First-principles data

* amorphous Al2O3 with 7.2 OH per nm², reaction O-H* + WF6 → O-WF5* + HF at a full inhibitor layer of acetic acid (bound by AcOH + OH* → C2H3O2* + H2O; 5.4 per nm²), less one molecule per cell,, 1.11 nm² cell: r2SCAN+rVV10 (remark: not checked against measurements; one patch of a glass that a learned potential made; the reference layer relaxed to a lower form; the slab has a lower form) E_TS relative to the separated reactants 1.07 eV, activation barrier from the adsorbed state 1.62 eV, change in transition-state energy due to the inhibitor (inhibited − uninhibited, most favorable site on each) 1.79 eV, reaction energy from the separated reactants to the adsorbed products 0.54 eV, net reaction energy with reactants and products at infinite separation 0.27 eV
* *MoO(OH)Br₂ → *MoO₂Br₂ + *H on t-MoSi₂(112) (tetragonal phase, Si-terminated): harmonic transition-state theory on RPBE//rev-vdW-DF2 (remark: the surface itself rearranges; the saddle is mainly another motion than the bond's breaking; further bonds break past the saddle) lg(k_fwd/s⁻¹) at 200 °C 2.9, lg(k_fwd/s⁻¹) at 300 °C 4.7, lg(k_fwd/s⁻¹) at 400 °C 6.0, log₁₀(k_−1/s⁻¹), reverse step, per site with θ = 1 for each reacting adsorbate, T = 300 °C 1.4
* gas-phase dissociative electron attachment e⁻ + PMe2(NHMe) → PMe2 + NHMe⁻: PBE0-D3(BJ)//ωB97X-D3(BJ) (remark: not checked against measurements) E_th (thermochemical, 0 K) 2.79 eV
* CH3NC(CH3)NC adsorbed on Ru(0001): rev-vdW-DF2 net Bader charge of the adsorbate -0.64 e, ΔΦ_ads at an area of 1.02 nm² per adsorbate -0.87 eV, upper end of the adsorbate's harmonic vibrational spectrum 3066 cm-1
* monoclinic ordered Ga₀.₁₂₅Al₀.₈₇₅N in Cm, Ge substituting for Al, ordered-alloy cell, site 4b, N coordination number 4, mean interatomic distance to these N atoms 1.89 Å: DD-RSH-CAM (remark: this method missed its lab check) (+1/-1) thermodynamic transition level above the valence band edge 5.35 eV, (+1/-1) thermodynamic transition level below the conduction band edge 0.63 eV
* the gas-phase ion-pair formation e⁻ + CrS3 → CrS2⁺ (rearranged) + S⁻ + e⁻: B2GP-PLYP-D3(BJ)//ωB97X-D3(BJ) (remark: not checked against measurements) E_th (thermochemical, 0 K) 7.85 eV
* initially bare Pt(111), after adsorbing 11.2 Cl per nm², removal of one surface atom as PtCl2(g), 0.80 nm² cell: RPBE//r2SCAN+rVV10 (remark: not checked against measurements; a rebuilt layer, which a real surface needn't reach; an upper bound) removal energy at the easiest site found, with any ligands taken from the surface 1.08 eV
* wurtzite GaN co-doped with Mg (8.33% of cation sites) and Ti (8.33% of cation sites), (0001) monodomain film, in-plane biaxial strain 0%, a single quasi-random Ga₄₀Mg₄Ti₄N₄₈ configuration: LDA (remark: not checked against measurements) elastic modulus C11 332 GPa, elastic modulus C12 139 GPa, elastic modulus C13 109 GPa, elastic modulus C33 343 GPa, elastic modulus C44 86 GPa
* V_O with NH added, near the amorphous HfO₂/amorphous InGaZn₄O₇ interface, within non-crystalline HfO₂, 0.2 Å from interface no. 1: HISS (remark: one site in one model; the defect moves or rebonds away from this site; a lower structure may be missing; the passivant doesn't stay bonded at the defect; includes a wider rearrangement of the stack; not checked against measurements) binding energy relative to an isolated NH radical (positive if bound) with the Fermi level at the valence band maximum of amorphous InGaZn₄O₇ 5.05 eV, binding energy relative to an isolated NH radical (positive if bound) with the Fermi level at midgap of amorphous InGaZn₄O₇ 1.90 eV
* amorphous Si₂N₂O network, reaction Si-O + HBr → Si-Br + H-O of one molecule with one Si-O bond, lowest identified by screening such bonds: PBE0-D3(BJ) on r2SCAN+rVV10 geometries (remark: barely checked against measurements; a learned potential made the glass; probably about 0.2 eV too low, to judge by coupled cluster on molecules; the attacked bond doesn't fully break) E_TS (vs. free gas + empty glass) 0.36 eV
* an isolated pair of neutral Fe and Cd atoms, lowest electronic state found, relative to the separate atoms: scalar-relativistic ωB97M-V (remark: not checked against measurements) interaction energy at a separation of 1.3 Å 42.48 eV, interaction energy at a separation of 1.4 Å 28.75 eV, interaction energy at a separation of 1.5 Å 19.24 eV, interaction energy at a separation of 1.6 Å 12.94 eV, interaction energy at a separation of 1.8 Å 5.813 eV, interaction energy at a separation of 2 Å 2.586 eV
* amorphous SiO2 with 4.1 OH per nm², reaction Mo(CO)6 → Mo(CO)5* + CO at a full inhibitor layer of butanoic acid (bound by nPrCOOH + OH* → C4H7O2* + H2O; 3.4 per nm²), 1.45 nm² cell, gas at 10 Pa: transition-state theory on r2SCAN+rVV10 (remark: not checked against measurements; one patch of a glass that a learned potential made; the slab has a lower form; with estimated vibrations) log₁₀ of the Arrhenius prefactor for the surface reaction starting from the adsorbed state, in s⁻¹, at 250 °C 12.1, log10 of the forward rate constant from the adsorbed state (s⁻¹) at 250 °C -2.1